A sulfur-for-phosphorus substitution (site 1 of 3) in In3P2As (space group #1) (1 in 12) was studied in DFT-PBEsol (remark: doubtful), where its substitution energy equals -0.29 eV.

Within r2SCAN+D3(BJ)+SOC, a neutral Pd vacancy in Hf2PdH2 (space group I4/mmm) (25-atom cell, from the pure elements) (remark: doubtful: it includes the strain energy of another functional's geometry) is found to have an E_form of 2.65 eV.

Within DFT (r2SCAN), the (0 0 1) surface plane of MoCo3 (space group #59) (8.8 Å film) (remark: doubtful) is found to have a magnetization M of 0.67 μB/atom.

A (001) film of Ag2Cu3Al (about 13 Å thick (on the ordered crystal's own axes), with Pt for the outermost Ag) was studied in DFT-PBEsol, where its electron work function equals 5.08 eV.